DFT results

formula	space group	theory	net magnetization [μB per atom]
K₂Pd₃Sb	R3̄m	DFT (r2SCAN)	0.00